First-principles data

## orthorhombic Sc3As2Se (Immm)
DFT (PBEsol) results
net spin moment: 0.00 Bohr magnetons per atom